compound, system, method, remark, result
bare Co(0001), "C atom (in C7H10Pt; bonded to H and 2 C, and to 2 Co of the surface) of reacted Pt(MeCp)Me3 (split into C7H10Pt (on Co) and 2 × CH3 (on Co)), coverage 1.19 per nm²", r2SCAN ΔSCF on r2SCAN+rVV10 geometries, not checked against measurements; other products may be lower, "core-level C 1s binding-energy shift (relative to C bonded to H, 2 C and Pt in gaseous Pt(MeCp)Me3, 1.41, 1.43 and 2.33 Å from its heavy neighbours, after adding the adsorbate-free surface's work function) -1.08 eV; initial-state part of the C 1s shift (relative to C bonded to H, 2 C and Pt in gaseous Pt(MeCp)Me3, 1.41, 1.43 and 2.33 Å from its heavy neighbours, after adding the adsorbate-free surface's work function) 1.44 eV; final-state (screening) part of the C 1s shift (relative to C bonded to H, 2 C and Pt in gaseous Pt(MeCp)Me3, 1.41, 1.43 and 2.33 Å from its heavy neighbours, after adding the adsorbate-free surface's work function) -2.52 eV"
"hydroxylated monoclinic ZrO2(-111), with 4.5 bridging OH per nm²", "C atom (in C2H5S; bonded to 2 H, C and S) of reacted EtSH (split into C2H5S (on Zr) and H (on O)), coverage 0.75 per nm²", PBEsol ΔSCF on r2SCAN+rVV10 geometries, not checked against measurements; other products may be lower, "core-level C 1s binding-energy shift (relative to C bonded to 2 H, C and S in gaseous EtSH) -1.95 eV"
clean RuAl(110), "C atom (in C10H9Co2O4; bonded to C and 2 Co, and to 2 Ru of the surface) of reacted dicobalt hexacarbonyl tert-butylacetylene (split into C10H9Co2O4 (on Al and Ru), 2 × CO (on Ru) and H (on Ru)), coverage 1.00 per nm²", RPBE ΔSCF on r2SCAN+rVV10 geometries, not checked against measurements; other products may be lower, "core-level C 1s binding-energy shift (relative to C bonded to H, C and 2 Co in gaseous CCTBA, after adding the adsorbate-free surface's work function) -1.38 eV"
"Si(100)-2×1 surface saturated with H–Si–Si–OH dimers, all oriented the same way within a row", "C atom (in C9H24HfN3; bonded to 2 H, N and C; one of 3 alike) of the adsorbed product of the step O-H* + Hf(NEtMe)4 → O-Hf(NEtMe)3* + HNEtMe, coverage 0.85 per nm²", HSE06 ΔSCF on r2SCAN+rVV10 geometries, not checked against measurements; the product may have lower forms, "EB(C 1s) − EB(C 1s of C bonded to 2 H, N and C in gas-phase Hf(NEtMe)4) -0.75 eV"
amorphous InGaZnO4 with a surface OH density of 6.9 nm⁻², "C atom (bonded to 3 F and C; one of 2 alike) of intact adsorbed hexafluoroacetylacetone (enol), coverage 0.86 per nm²", r2SCAN ΔSCF on r2SCAN+rVV10 geometries, "not checked against measurements; one small patch, and a learned potential made the glass; the surface is metastable, as it has a lower form; at best metastable, as a reacted form is lower; a bond of the surface opens", "C 1s core-electron binding energy shift (ΔCEBE) relative to isolated Hhfac (C attached to 3 F and C, bonds to non-H atoms of 1.32, 1.34, 1.35 and 1.54 Å) -1.51 eV; initial-state part of the C 1s shift (relative to C bonded to 3 F and C in gaseous Hhfac, 1.32, 1.34, 1.35 and 1.54 Å from its heavy neighbours) -0.56 eV; final-state (screening) part of the C 1s shift (relative to C bonded to 3 F and C in gaseous Hhfac, 1.32, 1.34, 1.35 and 1.54 Å from its heavy neighbours) -0.95 eV"
fluorinated (001)-oriented m-HfO2 slab with 7.6 bridge-bonded F atoms per nm², "C atom (bonded to 3 H and O) of intact adsorbed MeOH, coverage 0.95 per nm²", HSE06 ΔSCF on r2SCAN+rVV10 geometries, "not checked against measurements; one of several forms of this termination; the surface is metastable, as it has a lower form", C 1s binding energy shift relative to C bonded to 3 H and O in gas-phase methanol 0.01 eV
amorphous SiO2 with a surface OH density of 4.1 nm⁻², "C atom (in C2H5Al; bonded to 2 H, C and Al) of the adsorbed product of the step O-H* + O-AlEt2* → (O)2AlEt* + C2H6 (earlier: AlEt3 monomer binds at O-H and loses Et as C2H6), coverage 0.69 per nm²", PBEsol ΔSCF on r2SCAN+rVV10 geometries, "not checked against measurements; one small patch, and a learned potential made the glass; the surface is metastable, as it has a lower form; the product may have lower forms", "C 1s chemical shift referenced to C attached to 2 H, C and Al in triethylaluminum (TEA) vapor 0.72 eV"
(0001) face of ruthenium with 25% of its hcp hollows filled by oxygen in a 2×2 superstructure, "C atom (in CH3; bonded to 3 H, and to 3 Ru of the surface) of reacted AlMe3 (split into C2H6Al (on O and Ru) and CH3 (on Ru)), coverage 0.99 per nm²", r2SCAN ΔSCF on r2SCAN+rVV10 geometries, not checked against measurements; other products may be lower, "C 1s core-level shift (CLS) referenced to C coordinated by 3 H and Al in the free AlMe3 molecule, aligned to the vacuum level by adding the adsorbate-free surface's work function -0.40 eV; initial-state part of the C 1s shift (relative to C bonded to 3 H and Al in gaseous AlMe3, after adding the adsorbate-free surface's work function) 2.93 eV; final-state (screening) part of the C 1s shift (relative to C bonded to 3 H and Al in gaseous AlMe3, after adding the adsorbate-free surface's work function) -3.33 eV"
cubic diamond (carbon), "As(C)–V(C) center, charge -1, atom: C with 3 C at 1.51 to 1.55 Å and 1 As at 1.99 Å, 2.0 Å from the defect", r2SCAN ΔSCF, such values missed their lab check, "ΔEB(C 1s) relative to the perfect crystal -2.26 eV; initial-state component of the carbon 1s XPS chemical shift, referenced to the defect-free host -1.93 eV; final-state contribution to the C 1s core-level shift relative to the perfect crystal -0.33 eV"
bare (111)-oriented iridium surface, "C atom (bonded to 3 C and Pt) of intact adsorbed Pt(MeCp)Me3, coverage 0.98 per nm²", RPBE ΔSCF on r2SCAN+rVV10 geometries, not checked against measurements, "core-level C 1s binding-energy shift (relative to C bonded to 3 C and Pt in gaseous Pt(MeCp)Me3, after adding the adsorbate-free surface's work function) -0.58 eV"
bare Rh(111), "C atom (in CH3; bonded to 3 H, and to 2 Rh of the surface) of reacted GaMe3 (split into CH3Ga (on Rh) and 2 × CH3 (on Rh)), coverage 1.01 per nm²", RPBE ΔSCF on r2SCAN+rVV10 geometries, not checked against measurements; other products may be lower, "C 1s core-level shift (CLS) referenced to C with 3 H and one Ga as bonded neighbors in the free TMGa molecule, corrected by adding the work function of the adsorbate-free surface -0.73 eV"
bare Al(111), "C atom (bonded to 2 H, O and C) of intact adsorbed EtOH, coverage 0.91 per nm²", PBEsol ΔSCF on r2SCAN+rVV10 geometries, not checked against measurements; the hole is probably overscreened in this small cell, "core-level C 1s binding-energy shift (relative to C bonded to 2 H, O and C in gaseous EtOH, after adding the adsorbate-free surface's work function) -1.01 eV"
4H-SiC/SiO2 heterostructure formed on the polar faces, added C atom (bonded to 1 C at 1.36 Å and 2 Si at 1.78 Å; 6.1 Å into the 4H-SiC from the interface at the C face (000-1) of 4H-SiC) at interstitial C (charge 0; spin moment 2 μB; 6.1 Å into the 4H-SiC from the interface at the C face (000-1) of 4H-SiC) in a stack, HSE06 ΔSCF, atoms' shifts narrowly missed their lab check; one small model of the interface; the mean of any spin-split line, EB(C 1s) − ⟨EB⟩(C 1s inside defect-free 4H-SiC) -0.34 eV
clean CoSi2(111) surface with Si–Co–Si trilayer termination, "C atom (in CH3Al; bonded to 3 H and Al) of reacted AlMe3 (split into CH3Al (on Co and Si) and 2 × CH3 (on Si)), coverage 0.91 per nm²", r2SCAN ΔSCF on r2SCAN+rVV10 geometries, not checked against measurements; other products may be lower, "C 1s core-level shift (CLS) referenced to C coordinated by 3 H and Al in the free AlMe3 molecule, aligned to the vacuum level by adding the adsorbate-free surface's work function -1.12 eV; initial-state part of the C 1s shift (relative to C bonded to 3 H and Al in gaseous AlMe3, after adding the adsorbate-free surface's work function) 0.94 eV; final-state (screening) part of the C 1s shift (relative to C bonded to 3 H and Al in gaseous AlMe3, after adding the adsorbate-free surface's work function) -2.06 eV"
bare alpha-Al2O3 (0001), "C atom (bonded to 3 H and C; one of 2 alike) of intact adsorbed ZnEt2, coverage 0.73 per nm²", HSE06 ΔSCF on r2SCAN+rVV10 geometries, "not checked against measurements; at best metastable, as a reacted form is lower", core-level C 1s binding-energy shift (relative to C bonded to 3 H and C in gaseous ZnEt2) -0.18 eV
bare (110)-oriented tantalum surface, "C atom (in C2H3O; bonded to 3 H and C) of reacted acetic acid (split into C2H3O (on Ta) and OH (on Ta)), coverage 0.81 per nm²", RPBE ΔSCF on r2SCAN+rVV10 geometries, not checked against measurements; other products may be lower, "C 1s CLS (reference: C bonded to 3 H and C in AcOH gas, adsorbate-free surface WF added) -2.04 eV"
bare (110)-oriented molybdenum surface, "C atom (in CO; bonded to O, and to 3 Mo of the surface) of the adsorbed product of the step CoCp(CO)2 → Co(C5H5)(CO)* + CO*, coverage 0.89 per nm²", PBEsol ΔSCF on r2SCAN+rVV10 geometries, not checked against measurements; the product may have lower forms, "C 1s binding energy plus the adsorbate-free surface's work function, minus the 1s binding energy of C bonded to O and Co in gas-phase CoCp(CO)2 -3.38 eV"
4H-silicon carbide, "B(C)–P(Si) center, 4H polytype, charge 0, on the C site with 4 Si at 1.89 Å and the Si site with 4 C at 1.88 to 1.89 Å, atom: C with 1 P at 1.84 Å and 3 Si at 1.91 to 1.92 Å, 1.8 Å from the defect", r2SCAN ΔSCF, such values missed their lab check, "C 1s binding energy shift with respect to the corresponding site in the pristine bulk 0.60 eV; C 1s core-level binding energy shift relative to the average over C sites in the perfect crystal 0.57 eV; initial-state term of ΔEB(C 1s) (defective minus perfect crystal, same site) 0.69 eV; final-state term of the C 1s CLS (referenced to the equivalent site in the defect-free bulk) -0.09 eV"
clean TiN(100), "C atom (bonded to H, 2 C and Hf; one of 5 alike) of intact adsorbed HfCp(NMe2)3, coverage 0.86 per nm²", PBEsol ΔSCF on r2SCAN+rVV10 geometries, "not checked against measurements; the hole is probably overscreened in this small cell; a charge-transfer final state, so the main line may lie higher", "core-level C 1s binding-energy shift (relative to C bonded to H, 2 C and Hf in gaseous HfCp(NMe2)3, after adding the adsorbate-free surface's work function) -1.56 eV"
"Si0.5Ge0.5(100) passivated with OH on the Si end and H on the Ge end of every dimer, switching sides from one dimer to the next in the row", "C atom (in C5H8O2; bonded to 3 H and C; one of 2 alike) of reacted acetylacetone (enol) (inserted into a surface Ge-Si bond), coverage 0.82 per nm²", PBEsol ΔSCF on r2SCAN+rVV10 geometries, not checked against measurements; one random arrangement of the alloy; other products may be lower, C 1s binding energy shift relative to C bonded to 3 H and C in gas-phase Hacac (1.50 Å from its heavy neighbor) -2.04 eV
bare NiAl(110), "C atom (bonded to H, C and S, and to Al of the surface; one of 2 alike) of intact adsorbed thiophene, coverage 1.08 per nm²", RPBE ΔSCF on r2SCAN+rVV10 geometries, not checked against measurements, "core-level C 1s binding-energy shift (relative to C bonded to H, C and S in gaseous thiophene, after adding the adsorbate-free surface's work function) -2.10 eV"